DFT (PBEsol) gives the band of the Si-C stretch of CH3 bonded to Si (mixed with the rock of CH3 bonded to Si; bend of NH bonded to two Si; one mode per cell) at the reacting site after the step N-H* + SiMe3Cl → N-SiMe3* + HCl on (0001)-oriented β-Si₃N₄ with 6.0 NH₂ and 6.0 NH surface species per nm² (1.5 nm² supercell) (remark: such values missed their lab check in r2SCAN+rVV10; the product may have lower forms; less sure, as it couples to atoms that were held) a harmonic frequency of 685 cm^-1.
DFT (PBEsol) gives the band of the Ge-Cl stretch of Cl bonded to Ge (one mode per cell) at the reacting site before the step H(g) + Cl* → HCl(g) (at a surface Ge atom next to Ge) on (2×1) phase of Cl-covered Si(001) (2.4 nm² supercell) a harmonic frequency of 396 cm^-1.
r2SCAN+rVV10 predicts that the band of the symmetric C-H stretch of CH2 bonded to C and N (the higher in wavenumber of 2 such; one mode per cell) at the reacting site after the step O-H* + Hf(NEtMe)4 → O-Hf(NEtMe)3* + HNEtMe on α-cristobalite SiO₂(101) surface with 4.9 single silanol groups per nm² (1.6 nm² supercell) (remark: such values missed their lab check in r2SCAN+rVV10; the product may have lower forms) has a harmonic frequency of 2968 cm^-1, a Morse-estimated fundamental ν01 of 2832 cm^-1 and a harmonic frequency with H replaced by D of 2160 cm^-1.
r2SCAN meta-GGA predicts that Cl on the O site complexed with an interstitial H atom in monoclinic zirconium oxide (charge +2, at a 3-fold site of O, C1 symmetry, local vibrational mode: the 2nd highest of 2, a bend or wag of H across its bond to O) has a harmonic vibrational frequency of 894 cm^-1 and a harmonic wavenumber after ¹⁶O → ¹⁸O isotopic substitution of one oxygen atom 0.97 Å from the defect's hydrogen of 891 cm^-1.